First-principles data

r2SCAN+rVV10 (on a learned potential's structures, which DFT didn't relax again where its forces were small, with any size correction from that potential's own relaxations) run on O6 Sn5 (P2/c, no. 13), ion: O, by: vacancy, directions: 1 finished: O vacancy migration barrier along the lowest-energy path = 0.29 eV
r2SCAN+rVV10 run on Ga3 In1 S5 (R32, no. 155) finished: ΔEf = -0.7 eV atom⁻¹
DFT-r2SCAN run on Ge1 Nb2 O10 Rb2 Sr2 (I4/mmm, no. 139) finished: ΔEf = -2.7 eV atom⁻¹
DFT-PBEsol run on Ca1 Rh3 Zn2 (P6/mmm, no. 191) finished: total magnetic moment per atom = 0.0 μB/atom